Calculated properties

Compound; Space group; System; Functional; Theoretical band gap [eV]
SnPbSeTe; P4/mmm; -1.5% axial strain in the [001] direction; mBJ; 0.00